Simulation summary

compound; case; theory; remark; result
S_Al defect 2.1 Å beneath the Al/Ni-terminated (110) surface of NiAl; -; rev-vdW-DF2; -; "vertical offset of S above the highest atoms of the clean substrate -1.70 Å; S off-centering distance 0.43 Å; shortest d(S–Ni) 2.17 Å; Bader net atomic charge Q(S) -0.68 e; greatest distance moved by a host atom 0.15 Å"
substitutional S on one Si site 6.1 Å below the Si-terminated CoSi2(111) surface; -; rev-vdW-DF2; -; "vertical offset of S above the highest atoms of the clean substrate -6.10 Å; S off-centering distance 0.01 Å; shortest d(S–Co) 2.22 Å; Bader net atomic charge Q(S) -0.58 e; greatest distance moved by a host atom 0.10 Å"
S-doped stepped Rh(211) (one dopant atom on the Rh site 4.5 Å below the surface); -; rev-vdW-DF2; run without spin, though it may be magnetic; "vertical offset of S above the highest atoms of the clean substrate -5.03 Å; S off-centering distance 0.51 Å; shortest d(S–Rh) 2.32 Å; Bader net atomic charge Q(S) -0.25 e; greatest distance moved by a host atom 0.07 Å"
S in place of one Si atom 0.6 Å below the Si-terminated C54-TiSi2(111) surface; axes a < b < c; rev-vdW-DF2; the clean surface is partly reconstructed; "vertical offset of S above the highest atoms of the clean substrate -0.31 Å; S off-centering distance 0.47 Å; shortest d(S–Ti) 2.35 Å; shortest d(S–Si) 2.84 Å; Bader net atomic charge Q(S) -1.02 e; greatest distance moved by a host atom 0.25 Å"
S-doped ferromagnetic Ni(111) (one Ni site substituted, 4.0 Å below the surface); -; rev-vdW-DF2; -; "vertical offset of S above the highest atoms of the clean substrate -4.05 Å; S off-centering distance 0.22 Å; shortest d(S–Ni) 2.29 Å; Bader net atomic charge Q(S) -0.51 e; change in the slab's magnetic moment -1.6 μB; greatest distance moved by a host atom 0.04 Å"
S filling a single Rh vacancy 0.5 Å beneath the MnP-type RhSi(011) surface with Si termination; shortest axis b, longest axis c, sulfur relaxes out of the lattice site; rev-vdW-DF2; metastable, as the impurity lies lower away from the site; "vertical offset of S above the highest atoms of the clean substrate 0.76 Å; S off-centering distance 1.51 Å; shortest d(S–Si) 2.29 Å; shortest d(S–Rh) 2.44 Å; Bader net atomic charge Q(S) -0.94 e; greatest distance moved by a host atom 0.99 Å"
substitutional S at the Si site 0.6 Å below the Co/Si-terminated CoSi(100) surface; sulfur relaxes away from the ideal site; rev-vdW-DF2; -; "vertical offset of S above the highest atoms of the clean substrate 0.66 Å; S off-centering distance 1.44 Å; shortest d(S–Si) 2.27 Å; shortest d(S–Co) 2.31 Å; Bader net atomic charge Q(S) -0.78 e; greatest distance moved by a host atom 0.15 Å"
atomic sulfur adsorbed on the aluminum-terminated (100) surface of RuAl; sulfur coverage of 1.4 nm⁻², most stable position; rev-vdW-DF2; -; "vertical offset of S above the highest atoms of the clean substrate 1.44 Å; shortest d(S–Al) 2.53 Å; shortest d(S–Ru) 2.76 Å; Bader net atomic charge Q(S) -1.41 e"
one S atom filling a single Mo vacancy 4.1 Å beneath the Si-terminated (110) facet of Mo3Si; -; rev-vdW-DF2; -; "vertical offset of S above the highest atoms of the clean substrate -4.05 Å; S off-centering distance 0.69 Å; shortest d(S–Mo) 2.36 Å; shortest d(S–Si) 2.43 Å; Bader net atomic charge Q(S) -0.96 e; greatest distance moved by a host atom 0.28 Å"
substitutional S at the Si site 2.5 Å below the Ni/Si-terminated NiSi(111) surface; axis convention b < a < c; rev-vdW-DF2; -; "vertical offset of S above the highest atoms of the clean substrate -2.49 Å; S off-centering distance 0.06 Å; shortest d(S–Ni) 2.19 Å; Bader net atomic charge Q(S) -0.53 e; greatest distance moved by a host atom 0.11 Å"
substitutional S at the Si site 4.2 Å below the Ru/Si-terminated CsCl-type RuSi(110) surface; -; rev-vdW-DF2; -; "vertical offset of S above the highest atoms of the clean substrate -4.08 Å; S off-centering distance 0.13 Å; shortest d(S–Ru) 2.35 Å; Bader net atomic charge Q(S) -0.35 e; greatest distance moved by a host atom 0.07 Å"
substitutional S on one Si site 4.2 Å below the Si-terminated TaSi2(10-12) surface; -; rev-vdW-DF2; -; "vertical offset of S above the highest atoms of the clean substrate -4.19 Å; S off-centering distance 0.05 Å; shortest d(S–Ta) 2.50 Å; shortest d(S–Si) 2.67 Å; Bader net atomic charge Q(S) -1.00 e; greatest distance moved by a host atom 0.14 Å"
atomic S on the Mo(110) surface; 1.8 S atoms/nm², most stable site; rev-vdW-DF2; -; "vertical offset of S above the highest atoms of the clean substrate 1.73 Å; shortest d(S–Mo) 2.39 Å; Bader net atomic charge Q(S) -0.81 e"
S in place of one Ti atom 1.3 Å below the Al-terminated Al3Ti(110) surface; S relaxes off the site; rev-vdW-DF2; metastable, as the impurity lies lower away from the site; "vertical offset of S above the highest atoms of the clean substrate 0.41 Å; S off-centering distance 1.97 Å; shortest d(S–Al) 2.32 Å; Bader net atomic charge Q(S) -1.53 e; greatest distance moved by a host atom 0.32 Å"
atomic S on the Ru(0001) surface; 1.7 S atoms/nm², most stable site; rev-vdW-DF2; -; "vertical offset of S above the highest atoms of the clean substrate 1.70 Å; shortest d(S–Ru) 2.32 Å; Bader net atomic charge Q(S) -0.41 e"
Al/Sc-terminated Al3Sc(111) with S at the transition state for inward diffusion; S coverage 1.1 atoms/nm², between the most stable subsurface sites at depths of up to 2.15 Å and 2.15–4.3 Å; rev-vdW-DF2; the saddle leads to a state with a displaced host atom; "vertical offset of S above the highest atoms of the clean substrate -3.42 Å; shortest d(S–Al) 2.27 Å; shortest d(S–Sc) 2.37 Å; Bader net atomic charge Q(S) -2.02 e"